Relaxed structures from a DFT study of Cu(P(CH3)3)(acac) adsorbed on Al-terminated θ-CuAl2(001) precovered with 8.2 O per nm²

They can include metastable forms and reference structures, such as a clean host or a free molecule. Learned potentials proposed many of the starting structures, and made any amorphous part.

A slab (Al80Cu30O15), relaxed in rev-vdW-DF2 with the first 60 atoms held:
125
Lattice="13.5152 0 0 0 13.5152 0 0 0 27.5" pbc="T T F"
Al 2.275 0.068 6
Al 5.474 0.428 6
Al 13.447 2.275 6
Al 3.131 2.635 6
Al 7.681 2.771 6
Al 10.88 3.131 6
Al 5.338 4.978 6
Al 8.537 5.338 6
Al 13.087 5.474 6
Al 2.771 5.834 6
Al 10.744 7.681 6
Al 0.428 8.041 6
Al 4.978 8.177 6
Al 8.177 8.537 6
Al 2.635 10.384 6
Al 5.834 10.744 6
Al 10.384 10.88 6
Al 0.068 11.24 6
Al 8.041 13.087 6
Al 11.24 13.447 6
Cu 0 0 7.218
Cu 9.461 1.352 7.218
Cu 5.406 2.703 7.218
Cu 1.352 4.055 7.218
Cu 10.812 5.406 7.218
Cu 6.758 6.758 7.218
Cu 2.703 8.109 7.218
Cu 12.164 9.461 7.218
Cu 8.109 10.812 7.218
Cu 4.055 12.164 7.218
Al 3.987 0.924 8.435
Al 7.186 1.284 8.435
Al 11.736 1.419 8.435
Al 1.419 1.779 8.435
Al 9.393 3.627 8.435
Al 12.591 3.987 8.435
Al 3.627 4.122 8.435
Al 6.826 4.482 8.435
Al 1.284 6.33 8.435
Al 4.482 6.69 8.435
Al 9.033 6.826 8.435
Al 12.232 7.186 8.435
Al 6.69 9.033 8.435
Al 9.889 9.393 8.435
Al 0.924 9.529 8.435
Al 4.122 9.889 8.435
Al 12.096 11.736 8.435
Al 1.779 12.096 8.435
Al 6.33 12.232 8.435
Al 9.529 12.591 8.435
Cu 0 0 9.653
Cu 9.461 1.352 9.653
Cu 5.406 2.703 9.653
Cu 1.352 4.055 9.653
Cu 10.812 5.406 9.653
Cu 6.758 6.758 9.653
Cu 2.703 8.109 9.653
Cu 12.164 9.461 9.653
Cu 8.109 10.812 9.653
Cu 4.055 12.164 9.653
Al 3.127 2.496 10.713
Al 5.585 0.421 10.764
Al 0.052 2.234 10.841
Al 7.686 2.792 10.76
Al 10.966 3.156 10.835
Al 2.875 5.821 10.812
Al 4.964 8.136 10.783
Al 8.219 8.585 10.789
Al 2.576 10.382 10.773
Al 5.734 10.702 10.825
Al 10.343 10.853 10.8
Al 2.211 13.437 10.843
Al 5.577 4.944 10.931
Al 10.812 7.64 10.903
Al 0.419 8.04 10.928
Al 8.235 13.134 10.902
Al 13.062 5.32 10.985
Al 8.558 5.418 10.963
Al 11.232 13.511 10.954
Al 13.428 11.187 11.084
Cu 6.829 6.933 12.043
Cu 7.918 10.927 12.002
Cu 9.549 1.587 12.071
Cu 5.338 2.686 12.124
Cu 1.636 4.012 12.126
Cu 10.754 5.415 12.086
Cu 2.804 8.055 12.163
Cu 11.951 9.406 12.224
Cu 4.15 12.285 12.201
Cu 13.382 13.455 12.177
Al 3.808 1.085 13.051
Al 3.887 4.5 13.091
Al 6.496 12.607 13.064
Al 7.392 2.014 13.332
Al 7.03 9.122 13.329
Al 0.874 1.967 13.374
Al 3.421 10.196 13.357
Al 9.795 10.19 13.395
Al 1.845 12.694 13.421
Al 4.831 7.446 13.48
Al 1.177 7.072 13.632
Al 12.315 4.542 13.788
Al 6.752 5.264 13.8
Al 9.314 13.44 13.814
Al 11.193 2.118 13.946
Al 9.314 4.514 13.9
O 7.508 0.292 14.135
O 2.266 0.928 14.076
O 12.921 2.792 14.088
O 7.679 3.658 14.086
Al 12.194 7.66 14.133
Al 0.193 10.235 14.091
O 1.877 10.974 14.098
O 10.116 11.827 14.085
O 4.954 5.651 14.173
O 13.225 6.069 14.175
Al 11.842 12.563 14.159
O 8.676 8.959 14.288
O 0.29 8.479 14.515
Al 9.317 7.358 14.591
O 10.903 0.545 14.726
O 10.738 3.752 14.656
O 8.33 5.926 14.687
O 12.8 11.403 14.987
O 10.887 7.384 15.215
